Calculated properties

The Ga_Si–Al_Si complex in diamond cubic Si (Fd-3m, #227) (charge -1, spin 1/2, about C3v symmetry, nucleus: Al with 3 Si at 2.41 Å and 1 Ga at 2.60 Å, part of the defect, 2.6 Å from the atom with the most spin) was studied in r2SCAN on HSE06 geometries, where its quadrupole coupling eQVzz/h of ²⁷Al equals 11.1 MHz and its net spin on the atom (in its Voronoi cell) equals 0.239 electrons.
Within DFT-HSE06, Ge on Al's site in wurtzite AlN (P63mc) (charge 0, spin 1/2, about Cs symmetry, nucleus: Al with 4 N at 1.89 to 1.90 Å, 5.22 Å from the atom with the most spin, mean of 2 alike) (remark: this charge is never the stable one) is found to have a quadrupole coupling eQVzz/h of ²⁷Al of 1.84 MHz, a field-gradient asymmetry η of 0.22, a net spin on the atom (in its Voronoi cell) of 0.003 electrons, a net s spin on the atom (in its PAW sphere) of 0.001 electrons and a net p spin on the atom (in its PAW sphere) of 0.001 electrons.
The V_C–Al_Si complex in 4H-SiC (4H polytype, charge 0, spin 1/2, on the hexagonal site of C and the quasi-cubic site of Si, about Cs symmetry, nucleus: Al with 3 C at 1.96 to 1.97 Å, part of the defect, 3.11 Å from the atom with the most spin) was studied in DFT-HSE06, where its quadrupole coupling eQVzz/h of ²⁷Al equals 22.0 MHz, its field-gradient asymmetry η equals 0.11, its net spin on the atom (in its Voronoi cell) equals 0.024 electrons, its net s spin on the atom (in its PAW sphere) equals -0.002 electrons, its net p spin on the atom (in its PAW sphere) equals -0.003 electrons and its net d spin on the atom (in its PAW sphere) equals 0.005 electrons.
Within r2SCAN on HSE06 geometries, the V_Al–Ge_Al complex in alpha-Al2O3 (charge -1, spin 1/2, about C1 symmetry, nucleus: Al with 6 O at 1.83 to 1.96 Å, 1.87 Å from the atom with the most spin) is found to have a quadrupole coupling eQVzz/h of ²⁷Al of -1.69 MHz and a net spin on the atom (in its Voronoi cell) of -0.007 electrons.